| Compound | Space group | System | observed | Functional | Remark | Result |
|---|---|---|---|---|---|---|
| Hg2Ti3O8 | C2/c, #15 | - | - | r2SCAN meta-GGA | - | computed E_g (direct) 2.51 eV |
| Nb2PdS6 | C2/m | - | - | r2SCAN+rVV10 | - | shear modulus G 27 GPa; modulus of elasticity in tension 68 GPa |
| Li7Ag32InF40 | P-4, #81 | - | - | r2SCAN meta-GGA | - | formation energy from the elements -1.54 eV per atom |
| HfCoP | Pnma, #62 | - | - | r2SCAN+rVV10 | - | formation energy from the elements -1.13 eV per atom |
| Ba2Ca5AgW8O32 | P1 | element: O | - | r2SCAN+U+rVV10 | - | surface oxygen vacancy formation energy 2.54 eV |
| Y2ScSi2 | P4/mbm, #127 | - | - | r2SCAN meta-GGA | - | B_0 86 GPa |
| AlTi15O32 | I-4m2, #119 | - | - | r2SCAN+U | - | formation energy from the elements -3.24 eV per atom |
| Na7Y2(P3O10)(P2O7)2 | P2/c, #13 | interstitial Na (Na_i) | - | r2SCAN meta-GGA | - | Na binding energy (one added atom) -1.44 eV; partial atomic volume of a single added Na atom 12.9 Å³; voltage for inserting one sodium atom -1.44 V; net cell magnetic moment change ΔM for one added Na atom 0.00 μ_B; Na intercalation onset voltage -1.44 V |
| CsTa2O5F | Pna21, #33 | - | - | r2SCAN meta-GGA | - | B_0 100 GPa |
| TlBeAlO4 | Pnma, #62 | - | - | r2SCAN meta-GGA | - | cell volume per atom 10.4 Å³ per atom |
| ScFeRh2 | Fm-3m, #225 | - | - | r2SCAN meta-GGA | - | computed VBM–CBM gap 0.00 eV |
| Y10HfN12 | Cm, #8 | - | - | r2SCAN meta-GGA | - | shear modulus G 113 GPa; modulus of elasticity in tension 275 GPa |
| Ti6GaC5Sb | P-3m1, #164 | - | - | r2SCAN meta-GGA | - | cell volume per atom 12.8 Å³ per atom |
| LiMgSn2Ta3WO16 | P-421m | - | - | r2SCAN meta-GGA | - | B_0 157 GPa |
| K4BaCu6O12 | Cmmm, #65 | - | - | r2SCAN+U | - | B_0 50 GPa |
| Ti2Sb2O | I4/mmm, #139 | - | - | r2SCAN meta-GGA | - | density 5.56 g/cm3; formation energy with respect to competing phases 172 meV atom⁻¹; atomisation energy per atom 4.66 eV per atom; density of states at the Fermi level 0.65 per eV per atom |
| BeMoN2 | P63mc | - | - | r2SCAN meta-GGA | - | net spin moment 0.00 μ_B/atom |
| CsAuTe | R-3, #148 | (11-20) face | - | r2SCAN+rVV10 | - | γ_surf 0.21 J/m² |
| ZrZn2Al | P4/mmm, #123 | (221) face | - | DFT (PBEsol) | - | work function 4.16 eV |
| Li4Ba3Si2N6 | C2/m | - | - | r2SCAN meta-GGA | - | ε_elec from r2SCAN 5.41 |
| ZrN2 | I4/mcm | dilute O solute | - | r2SCAN meta-GGA | - | solution energy of O on the N site -1.93 eV; solution energy of O on the N site at saturation 1.66 eV; change in supercell volume on replacing one nitrogen atom with oxygen 0.0 Å³ |
| Cu2CdHfS4 | I-4, #82 | - | - | r2SCAN meta-GGA | - | formation energy from the elements -0.90 eV per atom |
| Ba7Ta6O21 | R-3m, #166 | - | - | r2SCAN+rVV10 | - | cell volume per atom 14.0 Å³ per atom |
| huttonite (ThSiO4) | - | - | formation enthalpy -2110.8 kJ/mol (huttonite, 298.15 K) | r2SCAN meta-GGA | - | formation energy from the elements -3.61 eV per atom |
| CuAlGeSiP4 | Pc, #7 | - | - | r2SCAN meta-GGA | - | net spin moment 0.00 μ_B/atom |
| Ti35N36 | P2/m, #10 | - | - | r2SCAN meta-GGA | - | flatness of the equilibrium crystal habit 1.05; largest {hkl} Wulff area fraction 36 % |
| WPt3 | P2/m, #10 | - | - | r2SCAN meta-GGA | - | density 20.79 g/cm3; formation energy with respect to competing phases 114 meV atom⁻¹; atomisation energy per atom 6.42 eV per atom; density of states at the Fermi level 0.73 per eV per atom |
| Ba5BeB2N6 | P4/mmm, #123 | (001) face | - | r2SCAN+rVV10 | may be polar | γ_surf 0.81 J/m² |
| RhVO4 | Cmcm | element: Li | - | HSE06 hybrid DFT | - | average binding energy E_b of Li inserted into the lattice voids 2.35 eV; V_avg for Li intercalation 2.35 V; volumetric strain ΔV/V_0 due to filling with Li 10.9 %; decomposition energy after filling with lithium (negative if stable) 91 meV atom⁻¹; computed band gap after filling with lithium 2.15 eV |
| Mo2GeCAs | P3m1, #156 | - | - | r2SCAN meta-GGA | - | density 7.88 g/cm3; formation energy with respect to competing phases 240 meV atom⁻¹; atomisation energy per atom 5.09 eV per atom; density of states at the Fermi level 0.31 per eV per atom |
| Ag2SnCl6 | R-3, #148 | - | - | r2SCAN+rVV10 | - | B_0 20 GPa |
| RbPa2P3 | P-3m1, #164 | - | - | r2SCAN meta-GGA | - | computed VBM–CBM gap 0.00 eV |